Computed values

Calculations on the reactant complex of the gas-phase protolysis HfF4 + (CH3)2NNH2 → Hf(CH3N(CH3)NH)F3 + HF (singlet) with PW6B95-D3(BJ)//ωB97X-D3(BJ) (remark: not checked against measurements) yield an enthalpy relative to the separated reactants at 298 K of -113.2 kJ/mol.
Calculations on a gas-phase ligand-exchange intermediate (reactants Ti(CH3)Cl3 + AlH(CH3)2, products TiHCl3 + Al(CH3)3) (S = 0, new bonds formed and old bonds not yet broken) with PW6B95-D3(BJ)//ωB97X-D3(BJ) (remark: not checked against measurements) yield an enthalpy relative to the separated reactants at 298 K of -54.2 kJ/mol.
Calculations on the reactant complex of the gas-phase abstraction SiH(N(CH3)2)3 + Br → SiH(N(CH2)(CH3))(N(CH3)2)2 + HBr (S = 1/2) with r2SCAN-D4//ωB97X-D3(BJ) (remark: not checked against measurements) yield an enthalpy relative to the separated reactants at 298 K of -79.1 kJ/mol.
Calculations on the reactant complex of the gas-phase ligand exchange MoHCp(CO)3 + AlCl3 → MoHCl(CO)3 + AlCpCl2 (S = 0) with PBE0-D3(BJ)//ωB97X-D3(BJ) (remark: not checked against measurements) yield an enthalpy relative to the separated reactants at 298 K of -71.2 kJ/mol.
With ωB97M-V//ωB97X-D3(BJ), we obtain for the reactant complex of the gas-phase protolysis RhF6 + CH3CH2OH → Rh(CH3CH2O)F5 + HF (quartet) (remark: not checked against measurements) an enthalpy relative to the separated reactants at 298 K of -166.9 kJ/mol.
With PW6B95-D3(BJ)//ωB97X-D3(BJ), we obtain for the reactant complex of the gas-phase abstraction Rh(EtCp)(chd) + CH3 → Rh(cyclo[CH2CHCHCHCHCH])(EtCp) + CH4 (doublet; chd: 1,3-cyclohexadiene) (remark: not checked against measurements) an enthalpy relative to the separated reactants at 298 K of -2.6 kJ/mol.
Calculations on the entrance-channel complex of the gas-phase TaBr5 + CH3CH2OH → Ta(CH3CH2O)Br4 + HBr protolysis (S = 0) with PW6B95-D3(BJ)//ωB97X-D3(BJ) (remark: not checked against measurements) yield an enthalpy relative to the separated reactants at 298 K of -85.1 kJ/mol.
Calculations on an intermediate of the gas-phase addition Nb((CH3)3CN)(N(CH3)2)3 + BCl3 → Nb(BCl2NC(CH3)3)(N(CH3)2)3Cl (singlet, with both the old and the new bonds) with PBE0-D3(BJ)//ωB97X-D3(BJ) (remark: not checked against measurements) yield an enthalpy relative to the separated reactants at 298 K of -138.1 kJ/mol.
With r2SCAN-D4//ωB97X-D3(BJ), we obtain for the reactant complex of the gas-phase ligand exchange Co(tmeda)Cl2 + AlH(CH3)2 → CoH(tmeda)Cl + Al(CH3)2Cl (quartet; tmeda: tetramethylethylenediamine) (remark: not checked against measurements) an enthalpy relative to the separated reactants at 298 K of -93.4 kJ/mol.
Calculations on the product complex of the gas-phase ligand exchange WH3F3 + BH3 → WH4F2 + BH2F (singlet) with PBE0-D3(BJ)//ωB97X-D3(BJ) (remark: not checked against measurements) yield an enthalpy relative to the separated reactants at 298 K of -119.7 kJ/mol.
Calculations on the reactant complex of the gas-phase oxidative addition Ir(Me-amd)(CO)2 + N2H4 → Ir(Me-amd)(NH2)2(CO)2 (singlet; Me-amd: N,N'-dimethylacetamidinate) with ωB97M-V//ωB97X-D3(BJ) (remark: not checked against measurements) yield an enthalpy relative to the separated reactants at 298 K of -25.1 kJ/mol.
Calculations on the gas-phase complex formed between MoI4 and HN(CH3)2 before protolysis releases HI and leaves Mo(N(CH3)2)I3 (on the triplet surface) with r2SCAN-D4//ωB97X-D3(BJ) (remark: not checked against measurements) yield an enthalpy relative to the separated reactants at 298 K of -81.9 kJ/mol.
With ωB97M-V//ωB97X-D3(BJ), we obtain for the reactant complex of the gas-phase protolysis ZrCl4 + HN(CH3)2 → Zr(N(CH3)2)Cl3 + HCl (singlet) (remark: not checked against measurements) an enthalpy relative to the separated reactants at 298 K of -108.7 kJ/mol.
Calculations on the pre-reaction complex of the gas-phase ligand exchange In(CH3)Cl2 + Al(CH3)3 → In(CH3)2Cl + Al(CH3)2Cl (S = 0) with PW6B95-D3(BJ)//ωB97X-D3(BJ) (remark: not checked against measurements) yield an enthalpy relative to the separated reactants at 298 K of -31.1 kJ/mol.
With PBE0-D3(BJ)//ωB97X-D3(BJ), we obtain for the pre-reaction complex of the gas-phase protonolysis RuOF4 + (CH3)2NNH2 → RuO(CH3N(CH3)NH)F3 + HF (S = 0) (remark: not checked against measurements) an enthalpy relative to the separated reactants at 298 K of -118.9 kJ/mol.
With r2SCAN-D4//ωB97X-D3(BJ), we obtain for the product complex of the gas-phase reaction Hf(CH3)2Cp2 + Si(OH)3(Si(OH)3) → Hf(Si(OH)3)(CH3)Cp2 + Si(OH)3(CH3) (singlet; second reactant: a molecular model of an oxygen vacancy, which is an Si-Si bond; surface modeled: silica) (remark: not checked against measurements) an enthalpy relative to the separated reactants at 298 K of -97.1 kJ/mol.
With PW6B95-D3(BJ)//ωB97X-D3(BJ), we obtain for the product complex of the gas-phase ligand exchange W(CH3)3Cl3 + Al(CH3)3 → W(CH3)4Cl2 + Al(CH3)2Cl (singlet) (remark: not checked against measurements) an enthalpy relative to the separated reactants at 298 K of -136.4 kJ/mol.
With PBE0-D3(BJ)//ωB97X-D3(BJ), we obtain for the reactant complex of the gas-phase abstraction Ru(cymene)(chd) + OH → Ru(cyclo[CH2CHCHCHCHCH])(cymene) + H2O (doublet; chd: 1,3-cyclohexadiene, cymene: p-cymene) (remark: not checked against measurements) an enthalpy relative to the separated reactants at 298 K of -140.7 kJ/mol.
Calculations on the pre-reaction complex of Co(acac)2 with CH3CH(CH3)OH in the gas-phase protolysis giving Co(CH3CH(CH3)O)(acac) and Hacac (quartet; Hacac: acetylacetone (enol), acac: acetylacetonate) with PW6B95-D3(BJ)//ωB97X-D3(BJ) (remark: not checked against measurements) yield an enthalpy relative to the separated reactants at 298 K of -30.6 kJ/mol.
With r2SCAN-D4//ωB97X-D3(BJ), we obtain for the reactant complex of the gas-phase oxidative addition NiCl2 + SiH2Cl2 → NiH(SiHCl2)Cl2 (triplet) (remark: not checked against measurements) an enthalpy relative to the separated reactants at 298 K of -38.7 kJ/mol.
Calculations on the reactant complex of the gas-phase oxidative addition Pt(acac)2 + CH3OH → PtH(CH3O)(acac)2 (singlet; acac: acetylacetonate) with r2SCAN-D4//ωB97X-D3(BJ) (remark: not checked against measurements) yield an enthalpy relative to the separated reactants at 298 K of -29.3 kJ/mol.
Calculations on the reactant complex of the gas-phase abstraction MoO2Br2 + GeH3 → MoO2Br + GeH3Br (doublet) with r2SCAN-D4//ωB97X-D3(BJ) (remark: not checked against measurements) yield an enthalpy relative to the separated reactants at 298 K of -9.6 kJ/mol.
Calculations on the reactant complex for gas-phase oxidative addition of H2S to PtCl2(CO) to give PtH(SH)Cl2(CO) (S = 0) with r2SCAN-D4//ωB97X-D3(BJ) (remark: not checked against measurements) yield an enthalpy relative to the separated reactants at 298 K of -135.5 kJ/mol.
With PBE0-D3(BJ)//ωB97X-D3(BJ), we obtain for the reactant complex of the gas-phase oxidative addition Rh(EtCp)(CO) + SiH2Cl2 → RhH(SiHCl2)(EtCp)(CO) (S = 0) (remark: not checked against measurements) an enthalpy relative to the separated reactants at 298 K of -89.0 kJ/mol.